First-principles data

According to r2SCAN+U, Au1 O3 V1 (space group Pnna) has a D_calc of 4.83 g/cm^3 and a ΔE vs. competing phases of 94 meV atom⁻¹.

At the DFT-r2SCAN level, Co4 Ni1 Pt4 (space group C2/m) shows a D_calc of 15.14 g/cm^3, a ΔE vs. competing phases of 63 meV atom⁻¹, a cohesive energy Ec of 5.21 eV atom⁻¹ and a total density of states (TDOS) at EF of 0.73 per eV per atom.